Computed values

1. Cu1 Ge1 O4 Zn1 (space group No. 91): HSE06 E_form -1.4 eV/atom
2. Ba2 Nb1 O6 Tl1 (space group No. 225): r2SCAN average volume per atom 15 Å³ per atom
3. Ag3 Al4 C2 Ta4 (space group No. 164), compare: mixture: RPBE against the same mixture relaxed again energy above the competing-phase mixture (RPBE) 24 meV/atom
4. Be1 Te4 Y2 (space group No. 62), (001) slab: r²SCAN+rVV10 surface energy 0.5 J/m²
5. Cu1 Ir1 Ni40 Te32 (space group No. 6): r2SCAN (remark: the magnetic order is undecided) total magnetic moment per atom 0.1 μB per atom
6. Co1 Cu1 S4 Zn2 (space group No. 121): HSE06 calculated electronic band gap 0.0 eV
7. Ba2 H6 Rh1 (space group No. 139): r2SCAN average volume per atom 13 Å³ per atom
8. Ta3MoS8 (space group Ama2): r²SCAN+rVV10 E_form -1.1 eV/atom
9. ordered TiGa0.5Al0.5 (space group No. 123): r2SCAN average volume per atom 16 Å³ per atom
10. Ga1 K1 O8 Ti3 (space group No. 10): r2SCAN density 4.20 g/cc, E_hull (compound itself excluded from the hull) 28 meV/atom, cohesive energy 6.07 eV/atom
11. Ba3Sc2O5I2 (space group I4/mmm): r2SCAN density 5.28 g/cc, E_hull (compound itself excluded from the hull) 16 meV/atom, cohesive energy 5.69 eV/atom
12. Al2 Be1 O4 (space group No. 227): LDA bulk modulus B 229 GPa; vs expt.: Al2 Be1 O4 (chrysoberyl): bulk modulus = 242 GPa (single crystal, isothermal, K' assumed 4, diamond anvil cell XRD)
13. Zr7NbNi8BAs7 (space group Pm): PBEsol total magnetic moment per atom 0.0 μB per atom
14. As1 Ga3 In4 O13 (space group No. 148): HSE06 calculated electronic band gap 3.4 eV
15. Ac1 P1 (space group No. 194): r2SCAN total magnetic moment per atom 0.0 μB per atom
16. Ag12 Cu10 I32 Li12 Se3 (space group No. 3), (001) slab, slab: large: r2SCAN adsorption energy E_ads of H at the r2SCAN level 1.05 eV, DFT-r2SCAN CO adsorption energy -0.92 eV, ΔE(H*) − ΔE(CO*) computed with r2SCAN 1.96 eV